crystal, space group, case, theory, remark, result
interstitially incorporated Cu in amorphous Ta50N32O18, -, "seeded in the largest open-volume sites and relaxed, site-averaged", RPBE on r²SCAN geometries, not checked against measurements; a learned potential made the glass; the glass settled further at some sites, solution energy (against bulk Cu) 1.29 eV
gas-phase ion-pair formation e⁻ + InMe(tBu) → In(tBu)⁺ + CH3⁻ + e⁻, -, -, CCSD(T)//ωB97X-D3(BJ), not checked against measurements, thermochemical threshold energy at 0 K 7.58 eV
Si0.5Ge0.5(100)-(2×1):H with one H per dimer atom, -, "surface Si atom (bonded to 2 Si and Ge, and to O of the adsorbate; 1.3 Å below the adsorbate-free surface's top heavy atom) beside reacted RuO4 (split into O3Ru (on Ge and Si) and O (on Si)), θ = 0.82 nm⁻²", PBEsol ΔSCF on r²SCAN+rVV10 geometries, "its lab check passed, but had no case like this; one random arrangement of the alloy; other products may be lower", "core-level Si 2p3/2 binding energy (from the vacuum level of the adsorbate-free surface, calibrated to one measured line) 104.81 eV; core-level Si 2p3/2 binding-energy shift (relative to the substrate's own line) 0.72 eV"
delta′-Al3Li, #221, "(111)-oriented single crystal, current direction [10-1], completely diffuse boundary scattering at the surfaces", r²SCAN + a Boltzmann size-effect model, not checked against measurements; its bulk resistivity comes from a calculation that missed its lab check, thin-film resistivity at 295 K (5 nm thick) 10.7 μΩ cm; thin-film resistivity at 295 K (10 nm thick) 7.91 μΩ cm; thin-film resistivity at 295 K (20 nm thick) 6.33 μΩ cm
clean W(110), -, "reaction HfCl4 → HfCl3* + Cl* at a full inhibitor layer of hexafluoroacetylacetone (enol) (bound by Hhfac → C5HO2F6* + ½ H2; 2.0 per nm²), less one molecule per cell,, surface cell area 1.48 nm²", r²SCAN+rVV10, not checked against measurements, "transition-state energy (relative to the separated reactants) -2.53 eV; shift of the transition-state energy by the inhibitor (inhibited less uninhibited surface, each at its best site) 0.49 eV; reaction energy (from the separated reactants to the adsorbed products) -2.75 eV"
Si at the Σ11 (113)[1-10] symmetric tilt grain boundary in fcc Cu, -, boundary loaded with 1.18 solute atoms per nm², RPBE, the same calculation in r2SCAN missed its lab check, segregation energy from its most stable site in bulk Cu (negative if bound) (most stable site) -0.06 eV
nitrogen incorporated in place of oxygen in the amorphous InGaZnO4 network, -, "at an O site originally bonded to Ga at 1.93 Å, Zn at 1.95 Å, Ga at 1.97 Å, Fermi level at the conduction band minimum, against ½N2 and ½O2", HISS, "a learned potential made the glass; not checked against measurements, and a related check on crystals missed; one site in one model", formation energy (charge -1) 3.90 eV
a Si dangling bond (backed by two O and one Si) near the interface of SiO2 on Si0.75Ge0.25(110) strained to Si, -, "1.4 Å into the amorphous SiO2 from interface 1, total charge 0, reaction: Si• + H2O → Si-OH + H", RPBE, "one path at one site in one model; the released atom ends up bonded, not free; an end point may not be fully relaxed; more than one step, with one saddle converged; not checked against measurements", reverse barrier 0.99 eV
lone ruthenium atom on rhodium (111) carrying 25% of a monolayer of chlorine, -, -, PBEsol, "the adatom is metastable, as it's lower once it enters or rearranges the surface; functionals disagree on its spin; the added element's arrangement is assumed", distance to the nearest Cl atom (at its lowest site) 2.25 Å; height above the clean surface's outermost atom (at its lowest site) 0.01 Å; Bader charge (at its lowest site) 0.52 e; magnitude of its Hirshfeld spin moment (at its lowest site) 0.00 μB
a-Al2O3 on a-SiO2, -, O atom (bonded to 3 Al at 1.80 to 1.87 Å; 2.7 Å from the defect's centre; 4.6 Å into the amorphous Al2O3 from the interface) at an O vacancy (charge +2; 4.4 Å into the amorphous Al2O3 from the interface) in a stack, HSE06 ΔSCF, atoms' shifts narrowly missed their lab check; one small model of the interface; includes a wider rearrangement of the stack, core-level O 1s binding-energy shift (relative to the mean line inside the amorphous Al2O3 without the defect) 1.82 eV
α-cristobalite SiO2(101) with 4.9 NH2 per nm², -, "band of the wag of NH2 bonded to Hf and Si (one mode per cell) at the reacting site after the step N-H* + Hf(NEtMe)4 → N-Hf(NEtMe)3* + HNEtMe, 1.6 nm² cell", rev-vdW-DF2, not checked against measurements; one of several forms of this termination; the product may have lower forms, "infrared intensity (per cell, field normal to the surface) 7.1 km/mol"
monoclinic gallium oxide, -, "C_{O}–C_{O} pair, ground-state configuration in each charge state", DD-r²SCAN, the supercell may bias an open shell's anisotropy; not checked against measurements, "slope of the formation energy with tensile biaxial strain in the (001) plane (charge +1, Fermi level at the valence band top) -50 meV/%; slope of the formation energy with tensile strain under uniaxial stress along [100] (charge +1, Fermi level at the valence band top) 42 meV/%"
solid Zr(C5H5)(NMe2)2Cl, -, "molecular crystal, space group P21/c, 4 formula units per primitive cell, hypothetical packing copied from the Ti analogue", rev-vdW-DF2, -, mean Zr-Cl bond length 2.478 Å; mean Zr-N bond length 2.040 Å; mean Zr-C bond length 2.526 Å; shortest intermolecular Cl-H contact 2.64 Å; shortest intermolecular H-H contact 2.12 Å; shortest intermolecular C-H contact 2.71 Å
aqueous cleavage of the Hf-O bond of Hf(OH)3-OTi(OH)3 (a cluster model of doped or mixed HfO2) by water, -, "hydrolysis pathway, in pure water, 3 extra water molecules treated explicitly", ωB97M-V/C-PCM//B3LYP-D4, "this method missed its lab check; includes the metal's uptake of water; the metal may hold too few waters; forms with a further bridge, which can be much lower, were left out", "Gibbs energy of the reactant complex relative to the separated reactants (25 °C) -86.0 kJ/mol; Gibbs energy of the transition state relative to the separated reactants (Hf-O breaks, 25 °C) 6.3 kJ/mol; Gibbs energy of the product complex relative to the separated reactants (25 °C) -36.6 kJ/mol"
"H/Ru(0001) (1 ML, fcc hollow)", -, "N atom (bonded to H, C and N) of intact adsorbed 1,2,4-triazole, θ = 0.99 nm⁻²", RPBE ΔSCF on r²SCAN+rVV10 geometries, not checked against measurements, "core-level N 1s binding-energy shift (relative to N bonded to H, C and N in gaseous triazole, after adding the adsorbate-free surface's work function) -1.47 eV"
gas-phase dissociative ionization e⁻ + As2 → As⁺ + As + 2 e⁻, -, parent molecule: diarsenic, PBE0-D3(BJ)//ωB97X-D3(BJ), an atom's spin-orbit lowering may be too small, thermochemical threshold energy at 0 K 13.54 eV
bare amorphous Al2O3 surface, -, "methoxo(methyl)bis(methylcyclopentadienyl)hafnium adsorbed, 10 Pa gas pressure, 1.11 nm² cell", transition-state theory on rev-vdW-DF2//r²SCAN+rVV10, this method missed its lab check on desorption; one patch of a glass that a learned potential made; the adsorbed molecule has a nearly broken bond, "log10 of the equilibrium fractional coverage by the intact molecule, ignoring reactions (250 °C) 0.0"
gas-phase ion-pair formation e⁻ + Ir(Me-amd) → Ir⁻ + Me-amd⁺ (rearranged) + e⁻, -, "Me-amd: N,N'-dimethylacetamidinato", B2GP-PLYP-D3(BJ)//ωB97X-D3(BJ), not checked against measurements, thermochemical threshold energy at 0 K 9.88 eV
gaseous AlCl2(NCO), -, name: dichloro(isocyanato)aluminium, r²SCAN-D4//ωB97X-D3(BJ), not checked against measurements, vertical ionization energy 10.69 eV; adiabatic ionization energy 10.66 eV; adiabatic electron affinity 1.51 eV; anion vertical detachment energy 2.76 eV
clean Mo(110), -, "ordered monolayer of the phosphonic acid C8H19O3P (R-PO(OH)2 → RPO3H* + ½ H2, R = octyl), 3.58 molecules/nm², 1 per cell", rev-vdW-DF2, this kind of calculation missed its lab check, "monolayer thickness (from the uncoated surface's top atom to the molecules', not counting H) 10.2 Å"
"TiCl4 on a 2×2 GaAs(100) surface terminated in As dimers, one H per dimer", -, "molecular adsorption, coverage 0.78 nm⁻²", r²SCAN+rVV10, not checked against measurements, adsorption energy (negative if bound) -0.73 eV
Al(C2H5)3* dissociation to Al(C2H5)2* and C2H5* on the Al-terminated RuAl(100) surface at a precoverage of 15.8 O nm⁻², -, supercell area of 1.07 nm², rev-vdW-DF2, this method missed its lab check on clean surfaces' barriers; the surface itself rearranges; may include a further rebuilding of the surface, energy of the transition state relative to the gas-phase reactant -1.85 eV
gas-phase dissociative ionization e⁻ + SnMe3(O2CH) → SnMe2(O2CH) + CH3⁺ + 2 e⁻, -, -, B2GP-PLYP-D3(BJ)//ωB97X-D3(BJ), not checked against measurements, thermochemical threshold energy at 0 K 12.71 eV
clean Pt(111), -, "reaction HfCpCl3 → Hf(C5H5)Cl2* + Cl* (HfCpCl3 = trichloro(cyclopentadienyl)hafnium), 10 Pa gas pressure, 1.07 nm² cell", transition-state theory on optB88-vdW//r²SCAN+rVV10, "r2SCAN+rVV10 missed its lab check on sticking probabilities; its electronic state is in doubt; the product can fall back, so it assumes a further step that takes 1 s", "log10 of the net rate per site in s⁻¹, ignoring competing reactions (150 °C) 1.5; log10 of the net rate per site in s⁻¹, ignoring competing reactions (250 °C) 0.4; log10 of the net rate per site in s⁻¹, ignoring competing reactions (350 °C) -1.8; log10 of the net rate per site in s⁻¹, ignoring competing reactions (450 °C) -3.5"